Ir₃MgNb₂ (space group P4/mmm, tetragonal), (110)-oriented surface, slab thickness = 6.2 Å by r2SCAN+SOC => work function φ 4.41 eV
ScMn4Al8 (space group C2/m), Zn substituting for Al (12-fold site), 1 in 16 by r2SCAN => length of lattice vector a 9.902 Å, unit-cell edge length b 8.674 Å, c 4.842 Å, doped-site bond distance d_avg, averaged over the 12 nearest neighbours 2.689 Å, relative variation of the volume per atom -0.212 %